Calculated properties

Task: estimate the HSE06 on r²SCAN geometries result for an O atom (neighbours Ga at 1.80 Å (which has 4 O), Ga at 1.80 Å (4 O); 2.68 Å from the defect) at an O vacancy with one H 3.2 Å away (charge -1; as H on metal; the missing O was bonded to 3 Ga; the metals nearest to the vacant site are Ga at 1.6 Å, In at 1.8 Å, Ga at 2.1 Å, Ga at 3.1 Å and Ga at 3.4 Å) in a-InGaO (In:Ga = 1:5) (remark: such values missed their lab check; a learned potential made the glass; metals trap two of the electrons, and in HSE06 such forms are almost never as stable as charge +1).
Answer: ¹⁷O quadrupole coupling C_Q (eQV_zz/h) 5.44 MHz and quadrupolar asymmetry parameter ηQ 0.87

Q: What does r²SCAN with semicore states give for an O atom (bonded to 2 In and 1 Ga at 1.80 to 2.34 Å) in amorphous In-Ga oxide (In:Ga = 3:1) (defect-free, quenched sample 5) (remark: such values missed their lab check; a learned potential made the glass; the sign means little, as η is near 1)?
A: The ¹⁷O quadrupole coupling C_Q (eQV_zz/h) is 3.45 MHz.